DFT results

compound & symmetry & case & theory & remark & result \\
\hline
Bi$_2$Ga$_2$Ca & P6$_3$/mmc, No. 194 & - & HSE06 & - & calculated band gap 0.00 eV \\
PdO$_2$F$_2$ & P$\bar{1}$, No. 2 & (100) in-plane biaxial strain of +1.6% & r2SCAN+D3(BJ) & - & mean electron mass 2.05 electron masses \\
PdNi$_3$Nb$_8$ & C2/m, No. 12 & - & r²SCAN & - & elastic Debye temperature 358.6 K \\
RuW$_5$Ti$_6$ & Immm, No. 71 & - & SevenNet-l3i5 (machine-learned potential) & - & energy of formation -0.23 eV per atom \\
AgNiIn2 & P3m1 & - & rSCAN & - & density of states within about 0.2 eV of the Fermi level 0.489 states/eV per atom \\
V$_2$CaO$_5$ & Pmmn, No. 59 & - & r²SCAN & not the ground state & energy of formation -2.94 eV per atom \\
CrRu2Ir6 & C2/m & - & MACE-MPA-0 (machine-learned potential) & - & bulk modulus 371 GPa \\
VCo6Ge & P4/mmm & -0.5% biaxial strain in the (001) plane & r²SCAN & doubtful & density of states within about 0.2 eV of the Fermi level 1.010 states/eV per atom; spin polarisation near the Fermi level -43.80 %; largest spin moment on one atom 1.781 μB \\
Fe$_4$La$_2$AsPN$_2$ & Amm2, No. 38 & magnetic ordering: ferromagnetic & optB88-vdW & - & net moment 0.00 μB per atom \\
TiHfYKO$_6$ & F$\bar{4}$3m, No. 216 & under 2 GPa & mBJ & - & calculated smallest direct gap 3.301 eV \\
Mg$_2$Ge$_2$SbPAs$_2$ & P1, No. 1 & - & HSE06 & - & calculated band gap 1.36 eV \\
Hg$_3$GeS$_2$Se$_2$ & Cmmm, No. 65 & - & HSE06 & - & density of states within about 0.2 eV of the Fermi level 0.166 states/eV per atom \\
SnRhHfLi & F$\bar{4}$3m, No. 216 & - & MACE-MPA-0 (machine-learned potential) & - & bulk modulus 144 GPa \\
C$_8$H$_{12}$N$_4$ & P$\bar{1}$, No. 2 & +2.4% [001] uniaxial strain & rVV10 & - & energy relative to the unstrained cell 0.181 meV/atom; uniaxial stress, positive in tension 0.211 GPa \\
C$_{20}$H$_{20}$AsF$_6$O$_4$S$_{12}$ & P$\bar{1}$, No. 2 & under 4 GPa & PBEsol+D3(BJ) & - & density of states within about 0.4 eV of the Fermi level 0.065 states/eV per atom \\
CuAl2-type FeGe$_2$ & - & under +3% shear between [110] and [001] & r²SCAN & - & net moment 0.56 μB per atom \\
MgGe12 & - & sheet & r²SCAN & - & mean distance to the nearest neighbour 2.402 Å; height between the outermost atoms 4.323 Å; lattice constant a 7.036 Å; mean distance from the Ge site to its 3 nearest neighbours 2.345 Å \\
Al$_2$Ga$_2$ZnMgO$_8$ & Imm2, No. 44 & -1.5% biaxial strain in (001), no Poisson relaxation & HSE06 & - & onset of strong absorption (10 per μm) 6.573 eV; reflectance at 589 nm 7.088 %; refractive index at 589 nm 1.726; extinction coefficient at 589 nm 0.000; refractive index at 193 nm 1.953; extinction coefficient at 193 nm 0.132 \\
Bi$_2$RaO$_6$ & P$\bar{3}$1m, No. 162 & - & MS-PBEl & - & mean electron mass 0.42 electron masses \\
CdAl$_7$Ir$_2$Ba$_2$ & P2/m, No. 10 & - & MACE-MPA-0 (machine-learned potential) & without LO-TO splitting & top optical phonon 423 cm⁻¹ \\
ZrSrTeO$_6$ & P312, No. 149 & - & HSE06 & - & onset of strong absorption (10 per μm) 5.830 eV; reflectance at 589 nm 8.136 %; refractive index at 589 nm 1.798; extinction coefficient at 589 nm 0.000; refractive index at 193 nm 1.965; extinction coefficient at 193 nm 0.451 \\
MoIrO$_5$ & Amm2, No. 38 & under 2 GPa & MS-B86bl & - & density of states within about 0.2 eV of the Fermi level 0.245 states/eV per atom \\
Sn$_2$PtZrS$_8$ & C2/m, No. 12 & - & r²SCAN & - & calculated smallest direct gap 1.079 eV \\
Sr2LiAgIn4Si2 & Amm2 & - & PET-OMat-S (machine-learned potential) & - & bulk modulus 42 GPa \\